{"compound": "amorphous indium-gallium oxide (2:1 In:Ga)", "system": "In atom (bonded to 6 O at 2.10 to 2.43 Å), defect-free, quenched sample 8", "method": "HSE06 on r2SCAN geometries", "remark": "such values missed their lab check, which had only other elements; a learned potential made the glass", "¹¹⁵In quadrupolar coupling constant C_Q [MHz]": -210}
{"compound": "CoSi2", "space_group": "Fm-3m", "system": "cleavage through a sheet of interstitial B in the (111) plane, fluorite-type structure, 2.05 B per nm² or 1 per 4 primitive cells of the plane, neutral cell, cut between atomic planes 1.53 Å apart, with Si outermost on both sides", "method": "r2SCAN+rVV10 on r2SCAN geometries", "remark": "not checked against measurements", "W_sep(with B) − W_sep(pure) per B atom for rigid cleavage [eV]": -0.87, "ideal cleavage strength (rigid separation, estimated at the opening where the r2SCAN stress peaks) [GPa]": 28.4, "relative change in cohesive strength vs. the pure crystal (estimated at the r2SCAN peak-stress separation) [%]": -10.7}
{"compound": "Si(110) covered with hydrogen except at the reacting site", "system": "band of the symmetric Si-H stretch of SiH3 bonded to Si (one mode per cell) at the reacting site after the step Si2H6(g) → SiH3* + SiH3* (at two bonded surface atoms (bare Si and bare Ge)), 1.3 nm² cell", "method": "rev-vdW-DF2", "remark": "the product may have lower forms", "mean internuclear distance r of the bonds taking part in the stretch [Å]": 1.499}
{"compound": "C", "space_group": "Fd-3m", "system": "S on C's site next to S on C's site, charge -1, spin 1/2, about Cs symmetry, nucleus: C with 3 C at 1.52 to 1.55 Å and 1 S at 2.10 Å, 2.1 Å from the atom with the most spin", "method": "r2SCAN on HSE06 geometries", "Voronoi atomic spin population ρ [electrons]": 0.105}
{"compound": "antiferroelectric PZO", "system": "N at an interstitial site", "method": "r2SCAN", "Bader charge on N for defect charge state q = +5 [e]": 0.52, "Bader charge on N for defect charge state q = +3 [e]": 0.40, "Bader charge on N for defect charge state q = 0 [e]": -0.59, "Bader charge on N for defect charge state q = -1 [e]": -0.92}
{"compound": "Si-terminated HfSi(210) (axes b < c < a) step SiBr* + H* → HBr* + Si*", "method": "rev-vdW-DF2", "remark": "not checked against measurements", "ΔE_r (each adsorbed species calculated separately) [eV]": 1.05}
{"compound": "HfO2", "space_group": "Pca21", "system": "F on O's site next to Ti on Hf's site, charge -1, spin 1, on the O site with 3 Hf at a mean 2.10 Å, about C1 symmetry", "method": "DD-PBE0 on HSE06 geometries", "remark": "the electron may be partly the host's own", "total fluorine spin population [electrons]": 0.04, "total hafnium spin population [electrons]": 0.08, "total oxygen spin population [electrons]": 0.23, "total titanium spin population [electrons]": 1.66}
{"compound": "gaseous GeCl3(NMe2)", "system": "name: trichloro(dimethylamino)germane", "method": "G0W0@ωB97X-D3(BJ)//ωB97X-D3(BJ)", "ionisation energy of occupied level 7, counted from the highest, degenerate levels grouped [eV]": 13.8, "ionisation energy of occupied level 8, counted from the highest, degenerate levels grouped [eV]": 14.2, "ionisation energy of occupied level 9, counted from the highest, degenerate levels grouped [eV]": 14.3, "ionisation energy of occupied level 10, counted from the highest, degenerate levels grouped [eV]": 15.9, "ionisation energy of occupied level 11, counted from the highest, degenerate levels grouped [eV]": 16.2, "ionisation energy of occupied level 12, counted from the highest, degenerate levels grouped [eV]": 18.2}
{"compound": "the reaction RuF5* → RuF4* + F* on Ru/Si-terminated CsCl-type RuSi(110) precovered with 6.2 Cl per nm²", "system": "0.97 nm² cell", "method": "harmonic transition-state theory on r2SCAN+rVV10//rev-vdW-DF2", "remark": "the same calculation in rev-vdW-DF2 missed its lab check on clean surfaces' barriers; the surface itself rearranges; an adsorbed state may be short-lived; the saddle has no imaginary mode on a rigid slab; the search may have missed a lower arrangement of the layer; may be too fast, as any rise to the separated fragments isn't counted", "log10 of the forward rate constant in s⁻¹ at 200 °C": 12.3, "log10 of the forward rate constant in s⁻¹ at 300 °C": 12.3, "log10 of the forward rate constant in s⁻¹ at 400 °C": 12.4}
{"compound": "2H-molybdenum ditelluride", "system": "Ta at an interstitial site", "method": "HSE06", "r_min(Ta–Mo), charge state q = +1 [Å]": 2.62, "r_min(Ta–Mo), charge state q = 0 [Å]": 2.62, "r_min(Ta–Mo), charge state q = -1 [Å]": 2.62}
{"compound": "antiparallel bilayer of CdI2-type ZnBr2 on SnS2 midway between AbC AcB and AbC BaC stacking", "system": "sites lettered from the bottom, anions in capitals, strained to a common lattice", "method": "LDA", "remark": "not checked against measurements", "ΔE vs. AbC AcB stacking [meV per unit cell]": 14.58, "interlayer distance between facing atomic planes [Å]": 3.142, "electrostatic potential step Δφ across the slab (vacuum above minus below) [mV]": 126.5}
{"compound": "adsorbate-free α-Al2O3(1-102)", "system": "etch step *OH + *OH → *O + H2O(g) (H2O forming from OH and a neighbouring OH; once the site has reacted with 2 HF), 1.22 nm² cell", "method": "rev-vdW-DF2//r2SCAN+rVV10", "remark": "not checked against measurements; other bonds change too; the initial surface may have a lower form", "reaction energy (to the separated products, at the best site found) [eV]": 2.18}